Computed values

| crystal | symmetry | system | theory | remark | theoretical bandgap [eV] | measured |
|---|---|---|---|---|---|---|
| Sr2CoOsO6 | I4/m | - | r2SCAN | - | 0.00 | - |
| orthorhombic Cd3PbSe2Te2 | Fmm2 | - | HSE06 | - | 1.77 | - |
| hexagonal NbTe2 | P-6m2 | - | r2SCAN+D3(BJ)-ATM | - | 0.00 | NbTe2 (C2/m): band gap = 0 eV (a metal, no gap) |
| tetragonal Cd4Se5Sn | I-4 | on the lattice of Cd4ZnSe5 | HSE06 | - | 1.84 | - |
| tetragonal Al8Ir | I4/mmm | -1.5% biaxial strain in the (110) plane | HSE06 | - | 0.00 | - |
| cubic CoMo15 | Pm-3m | - | LDA | - | 0.00 | - |
| InCrGaF6 | C2 | - | HSE06 | doubtful: two programs disagree under PBEsol | 3.59 | - |
| orthorhombic NiPt3Te4 | Fmmm | +3% biaxial strain in the (001) plane, other dimensions held | OFR2 | - | 0.00 | - |
| KTlZn2P2 | P-3m1 | - | PBEsol | - | 0.53 | - |
| orthorhombic FeN4Ta | P21212 | on the lattice of FeRuN4 | PBEsol+DMFT | - | 0.00 | - |
| orthorhombic O4PtSe | Cmcm | on the lattice of NiSeO4 | HISS | - | 1.03 | - |
| triclinic AlBInSb3 | P1 | Cm order with 71% unlike pairs | r2SCAN | - | 0.00 | - |
| tetragonal Bi2O2Te | I4/mmm | +4.5% shear strain between [100] and [001] | HSE06 | - | 0.33 | - |
| rhombohedral C2HfTa | R-3m | -2% biaxial strain in the (10-10) plane | r2SCAN | - | 0.00 | - |
| Nb2PtCo3 | R-3m | - | r2SCAN+rVV10 | - | 0.00 | - |
| rhombohedral Cr2MnSe6Sn | R3 | - | r2SCAN | doubtful: the gap is so narrow that the bands may be crossed or inverted | 0.12 | - |